gaseous SF6⁻, doublet, anion of: sulfur hexafluoride by ωB97X-D3(BJ) => center-to-ligand d_min(S–F) 1.619 Å, longest centre–ligand distance r_max(S–F) 1.917 Å, minimum F-S-F angle 88 degrees, maximum F-S-F angle 180 degrees
Au(111) with 0.9 F per nm² on its terrace, etch step *Au + *F → AuF(g) (the Au is an adatom, and takes F from the terrace), 1.16 nm² cell by rev-vdW-DF2//r2SCAN+rVV10 (remark: not checked against measurements; a higher saddle may lie on the way) => energy barrier 0.03 eV, backward barrier from the adsorbed product state 0.15 eV, maximum energy climb along the path through desorption, from any state to a later one 2.31 eV
gaseous LaCl2(NHMe)⁺, doublet, cation of: dichloro(methylamido)lanthanum by ωB97X-D3(BJ) => zero-point vibrational energy 1.463 eV
4H-SiC (P63mc) with Ge on 2.78% of the C sites (1.3×10²¹ cm⁻³), periodic array of neutral dopants, site beside 4 Si (quasi-cubic), at the undoped r2SCAN lattice, site symmetry 3m, no spin-orbit coupling by r2SCAN (remark: not checked against measurements; another form is close in energy, and other methods may prefer it; the valence band edge is ill-defined) => theoretical mean energy of the lowest impurity band in the gap (above the valence band edge) 0.17 eV, theoretical bottom of the lowest impurity band in the gap (above the valence band edge) -0.08 eV, theoretical top of the lowest impurity band in the gap (above the valence band edge) 0.68 eV, filling of the lowest impurity band in the gap 100 %, share on Ge of the lowest impurity band in the gap 26 %, share on Ge's neighbors of the lowest impurity band in the gap 17 %
OH-terminated amorphous Ta2O5 (4.7 OH nm⁻²), reaction OH* + aniline → NHPh* + H2O, 1.27 nm² supercell by ωB97M-V//r2SCAN+rVV10 (remark: not checked against measurements; one patch of a glass that a learned potential made; the slab has a lower form) => ΔE, separated reactants → adsorbed products -0.45 eV, ΔE_rxn (separated reactants → separated products) 0.11 eV, ΔE_des (gaseous product) 0.57 eV
Cl-terminated rutile TiO2(110) with terminal and bridging chlorine coverages of 2.6 and 2.6 nm⁻², respectively, etch step *TiCl2 + *O + HF(g) + H2O(g) → *TiCl2-F + *O-H + H2O(g) (HF splitting its H-F bond over TiCl2 and O, with H2O as the proton's relay), initial bond lengths of one Ti at the site: Ti–O 1.83, 1.84, 1.96, 2.01 Å and Ti–Cl 2.47, 2.50 Å, 1.15 nm² cell by rev-vdW-DF2//r2SCAN+rVV10 (remark: not checked against measurements; includes the strain of a crowded layer; other bonds change too; sensitive to the slab's thickness; the product isn't quite the equation's) => ΔE_rxn (separated reactants → separated products) -0.45 eV, reaction energy from the separated reactants to the adsorbed products, before desorption -1.23 eV, energy to desorb the gaseous product 0.78 eV
wurtzite AlN (space group P63mc), As on N's site, charge +1, spin 1/2, about C3v symmetry, nucleus: N with 4 Al at 1.88 to 1.91 Å, 3.19 Å from the atom with the most spin, mean of 3 alike by r2SCAN on HSE06 geometries (remark: in a test radical the isotropic part was over 25% off the all-electron value) => ¹⁴N isotropic hyperfine coupling constant 5.99 MHz, ¹⁴N anisotropic hyperfine constant b (A∥ = a + 2b) 2.51 MHz
Cl/Ag(111) with 20.8 Cl atoms nm⁻² adsorbed on the originally clean surface, 0.86 nm² surface cell by r2SCAN+rVV10 (remark: a rebuilt layer, which a real surface needn't reach) => total number of ruptured back bonds in the cell 77
GaEt3 adsorbed on amorphous HfO2 with 6.7 OH per nm², coverage 0.84 per nm², intact by r2SCAN+rVV10 (remark: not checked against measurements; one small patch, and a learned potential made the glass) => E_slab+ads − E_slab − E_ads,free -1.46 eV
bare wurtzite ZnO(10-10), ordered monolayer of the thiol C12H26S (R-SH → RS* + H*, R = dodecyl, H* on a surface anion) by optB88-vdW on rev-vdW-DF2 geometries (remark: not checked against measurements; a small difference, which magnifies errors) => reaction energy ΔEr per molecule inserted into the monolayer (from 2.98 to 3.98 molecules/nm², negative if downhill) -3.0 eV, reaction energy ΔEr per molecule inserted into the monolayer (from 3.98 to 4.47 molecules/nm², negative if downhill) -2.7 eV
amorphous InGaZnO4, In atom (bonded to 6 O; to 5 O without the defect; 2.58 Å from the defect) at interstitial H (charge +1; as a hydroxyl; nearest metals Zn at 2.5 Å, Zn at 2.5 Å, In at 2.6 Å, Zn at 2.7 Å and Ga at 3.1 Å) by r2SCAN (remark: such values missed their lab check, which had only other elements; a learned potential made the glass; includes a lasting rearrangement of the glass) => C_Q(¹¹⁵In) -134 MHz, quadrupole asymmetry parameter η 0.15
cyclo[CCHCHCHCHCH] adsorbed on Al-terminated RuAl(100) by rev-vdW-DF2 => total net Bader charge summed over the adsorbate atoms -0.85 e, adsorbate-induced work function change, one adsorbate per 1.07 nm² 0.36 eV, highest harmonic wavenumber of the adsorbate 3091 cm⁻¹
α-cristobalite SiO2(101) with 4.9 single silanols per nm², band of the twist of NH2 bonded to Hf and N (mixed with the rock of NH2 bonded to Hf and N; bend of NH bonded to Hf and N; one mode per cell) at the reacting site after the step O-HfCl3* + N2H4 → O-HfCl2(NHNH2)* + HCl (earlier: HfCl4 binds at O-H and loses Cl as HCl), 1.6 nm² cell by r2SCAN+rVV10 (remark: the product may have lower forms) => participation of the named motion in the band 46 %
decomposition of adsorbed CNH2 to adsorbed NH2 and adsorbed atomic carbon on the Mo(110) surface by harmonic transition-state theory on optB88-vdW//rev-vdW-DF2 (remark: the same calculation in rev-vdW-DF2 missed its lab check on barriers) => log10 of the rate constant of the forward reaction in s⁻¹ at 200 °C 3.2, log10 of the rate constant of the forward reaction in s⁻¹ at 300 °C 5.0, log10 of the rate constant of the forward reaction in s⁻¹ at 400 °C 6.3, log10 of the reverse rate constant in s⁻¹ at 300 °C, per site at unit coverages -2.6
O_i in a-In-Ga-O (In:Ga = 2:1), site with a peroxide configuration at q = 0, one O bonded to two In (2.15, 2.15 Å), the other to Ga (1.93 Å) and In (2.30 Å) by HSE06 (remark: a learned potential made the glass; not checked against measurements, and a related check on crystals missed; a single hole may be bound too weakly; one site in one model) => charge-state transition level (−/0) under the CBM -0.04 eV, charge-state transition level (2−/−) under the CBM 1.07 eV, charge-state transition level (−/0) referenced to the VBM 2.58 eV, charge-state transition level (2−/−) referenced to the VBM 1.47 eV
P at the Σ9 (221)[1-10] symmetric tilt grain boundary in fcc Cu, one solute atom per 0.77 nm² by r2SCAN (remark: this method missed its lab check) => energy change on moving the solute from a substitutional site in bulk Cu to the most stable segregation site -0.61 eV
the gas-phase dissociative ionization e⁻ + AlH(NEtMe2) → Al(NEtMe2)⁺ + H + 2 e⁻ by CCSD(T)//ωB97X-D3(BJ) (remark: not checked against measurements) => thermodynamic energy threshold E_thr at 0 K 7.73 eV
atomic O adsorbed on bare IrO2(110), coverage 0.83 per nm² by RPBE (remark: the same calculation in r2SCAN+rVV10 missed its lab check; the thin slab distorts) => E_slab+ads − E_slab − E_ads,free -3.82 eV, adsorption energy relative to ½ O2 -0.92 eV
Al3Sc (space group No. 221), vacancy-mediated iron diffusion, on the Al sublattice, in a pair with one Al vacancy by r2SCAN (remark: not checked against measurements) => Eb(solute–vacancy), with Eb > 0 for attraction -0.07 eV
gas-phase reaction [PbEt2]2 → 2 PbEt2 by ωB97M-V//PBE0-D3(BJ) (remark: not checked against measurements) => ΔH_diss at 298 K 36.0 kJ/mol, Gibbs energy change on reaction at 298 K and 1 bar -19 kJ/mol, Gibbs energy change on reaction at 500 K and 1 bar -57 kJ/mol, Gibbs energy change on reaction at 700 K and 1 bar -94 kJ/mol
NiAl(110) with 4.3 Cl per nm² on its terrace, etch step *NiCl + *Cl → NiCl2(g) (the Ni is an adatom, and takes Cl from the terrace), 0.92 nm² surface cell by r2SCAN+rVV10 (remark: not checked against measurements; the open-shell product is less sure) => maximum energy climb along the path through desorption, from any state to a later one 2.75 eV
regular In–O bond near the interface between amorphous InGaZn4O7 and amorphous HfO2 on top of it, 0.7 Å into the amorphous InGaZn4O7 from interface 2, total charge 0, reaction: among the atoms of In-O + HF, a step that breaks Ga-F, Zn-O, Zn-O, Zn-O, O-Hf, Hf-O, Hf-O and O-H and forms Zn-F, Zn-O, Zn-O, O-Hf, O-Hf, Hf-O, Hf-O and O-H by RPBE (remark: one path at one site in one model; a more direct path may be much lower; an end point may not be fully relaxed; may include a change elsewhere in the stack; more than one step, with one saddle converged; not checked against measurements) => energy at the top of the minimum-energy path relative to the unreacted neutral site and isolated HF 0.86 eV
Co(0001) (clean surface), Cl atom (in Cl2Si; bonded to Si) of reacted SiHCl3 (split into Cl2Si (on Co), H (on Co) and Cl (on Co)), adsorption density 1.19 nm⁻² by RPBE ΔSCF on r2SCAN+rVV10 geometries (remark: not checked against measurements; other products may be lower) => Cl 2p3/2 XPS chemical shift referenced to Cl bonded to Si in the free SiHCl3 molecule after addition of the adsorbate-free surface's work function -2.80 eV
gas-phase ion-pair formation e⁻ + H2 → H⁺ + H⁻ + e⁻, parent molecule: hydrogen by B2GP-PLYP-D3(BJ)//ωB97X-D3(BJ) (remark: not checked against measurements) => thermodynamic energy threshold E_thr at 0 K 17.41 eV